Computed values

ThCr2Si2-type LaCo<sub>2</sub>Si<sub>2</sub> was studied in r²SCAN, where its average vacancy-set energy equals 2.28 eV.